Simulation summary

Within PET-OMat-S (machine-learned potential), the neutral Cu_Ni defect in CuNiSb2 (P-3m1, trigonal) (36 atoms per supercell, pure elements as reference) is found to have a defect formation energy of 0.83 eV. The neutral V_Al defect in AlYIn2N4 (P3m1, trigonal) (biaxial ε∥ = +1.5%, (0001) plane in the ordered lattice's basis, cell size 32 atoms, μi at pure-element values) was studied in PET-OMat-S (machine-learned potential), where its defect formation energy equals 6.74 eV. Within PET-OMat-S (machine-learned potential), the neutral V_Ti defect (15-fold site) in Sn3Ti5 (P6_3/mcm, hexagonal) (Sn-rich environment, 32 atoms per supercell) is found to have a defect formation energy of 1.12 eV. Within DFT (PBE), the neutral V_Y defect (site 1 of 2) in ordered YTa0.5Nb0.5O4 (P2, monoclinic) (24 atoms per supercell, pure elements as reference) (remark: doubtful: it includes the strain energy of another functional's geometry) is found to have a defect formation energy of 14.68 eV.